Computed values

## (110) TiB2 surface (space group #141)
PBEsol results
WF: 4.29 eV
measured: TiB2 (P6/mmm): work function = 3.95 eV (Richardson constant 35 A/cm2/K2, thermionic emission)

## Co12Ni9Te4 (space group Pmm2)
r2SCAN results
bulk modulus K: 108 GPa

## Li8Ti12B32Cl (space group #166)
r2SCAN results
Wulff-shape surface energy Σγ_hkl A_hkl/ΣA_hkl: 0.58 J/m²
Wulff area fraction of the main facet family: 85 %
Wulff shape flatness: 12.37
elongation of the equilibrium morphology: 1
ECS sphericity: 0.40

## (10-11) Zr5As3O surface (space group #193)
r2SCAN results
surface energy σ: 1.36 J/m²